Calculations on a (100)-oriented film of HfTi$_2$Al$_2$ (thickness: approx. 7 Å, indexing: ordered cell, substitution: Mg for outermost Al) with MS1 (remark: doubtful) yield a work function of 3.71 eV. Calculations on the Ag$_2$Te$_3$(010) surface (Immm, No. 71) (8.7 Å thick film) with PBEsol+D3(BJ) yield a work function of 4.02 eV. With optB88-vdW, we obtain for the Nb$_2$VC$_2$(001) surface (C2/m, No. 12) (22.1 Å thick film) a work function of 3.35 eV. With HISS+SOC, we obtain for a (11$\bar{2}$0)-oriented film of Y$_3$C (thickness ≈ 7 Å, Lu substituted for the outermost Y) a work function of 2.86 eV.